Computed values

KCr3SiO8 (Cm) was studied in DFT-PBEsol, where its volume equals 10 Å3/atom.
Within DFT-PBE, BeB2 (P63/mmc) is found to have a volume of 6 Å3/atom.
Within DFT-PBE, CdLa2O2Se2 (P42/nmc) is found to have a volume of 23 Å3/atom.
Within DFT-PBE, V2Gd3B10 (P6/mmm) is found to have a volume of 10 Å3/atom.
YZrAu2 (Fm-3m) was studied in DFT-PBE, where its volume equals 22 Å3/atom.
Within r²SCAN+rVV10, MnCoS2 (Pmc21) is found to have a volume of 19 Å3/atom.
Ti2ZrN3I3 (Pmmn) was studied in r²SCAN+rVV10, where its volume equals 22 Å3/atom.
SnBeK2Te4 (I-42m) (spin polarization neglected) was studied in DFT-r2SCAN, where its volume equals 33 Å3/atom.